{"compound": "CrNaSi2O6", "space_group": "C2/c", "system": "(110) facet", "method": "r²SCAN+U", "γ_surf [J/m²]": 1.2}